First-principles data

| formula | system | method | remark | C_Q(¹⁷O) [MHz] |
|---|---|---|---|---|
| low-density amorphous InGaZnO4 (5.24 g/cm³) | O atom (bonded to 1 In and 2 Zn; 3.02 Å from the defect) at an O vacancy holding two H (charge +2; as one H on metal and a hydroxyl; the missing O was bonded to 2 Ga and 1 Zn; nearest metals Ga at 1.8 Å, Zn at 2.0 Å, Ga at 2.7 Å, Zn at 3.1 Å and Zn at 3.6 Å) | LAK on r²SCAN geometries | such values missed their lab check; a learned potential made the glass | 4.17 |